First-principles data

the reaction Ru(cymene)(chd)* → Ru(chd)* + cymene* on Ru(0001) precovered with 5.0 H per nm², 1.59 nm² cell, chd: 1,3-cyclohexadiene, cymene: p-cymene
functional: rev-vdW-DF2
remark: the search may have missed a lower arrangement of the layer; DFT didn't follow the whole path
Ru-C distance in the transition state (breaking bond): 2.28 Å
magnitude of the transition state's imaginary frequency (rigid slab): 58 cm-1
net Bader charge on the adsorbate in the transition state: -0.24 e
zero-point correction to the forward barrier: -0.05 eV